r2SCAN+rVV10 predicts that HgNb$_{2}$S$_{4}$ (No. 166) has a density of 5.90 g/cm³, an energy above competing phases of 25 meV/atom, a cohesive energy of 4.84 eV/atom and a states at Fermi level of 0.68 per eV per atom.